DFT results

Task: estimate the hybrid DFT (HSE06) result for Ga substituting for Cr in a sheet of GeCrTe3 (1 in 6).
Answer: ionization potential 5.33 eV